{"formula": "the intermediate in the aqueous oxidation of the Si-H bond of Si(OSiH3)3-H (a cluster model of silicon's native oxide) by H2O2 with HF", "case": "3 further explicit waters, etchant at 1 mol/L, its parts already together, multistep oxidation; at this point: adduct", "xc": "ωB97M-V/SMD//B3LYP-D4", "Si-H Wiberg bond order (bond to the leaving group)": 0.81, "intrinsic atomic orbital charge on the central Si [e]": 1.60, "intrinsic atomic orbital charge on the leaving H [e]": -0.21}
{"formula": "intermediate in the aqueous cleavage of the Si-H bond of Si(OSiH3)3-H (a cluster model of silicon's native oxide) by HF with H3O⁺", "case": "3 further explicit waters, etchant at 1 mol/L, its parts already together, associative path; at this point: adduct", "xc": "ωB97M-V/SMD//B3LYP-D4", "Si-H Wiberg bond order (bond to the leaving group)": 0.82, "intrinsic atomic orbital charge on the central Si [e]": 1.66, "intrinsic atomic orbital charge on the leaving H [e]": -0.23, "Si-F Wiberg bond order (new bond)": 0.46}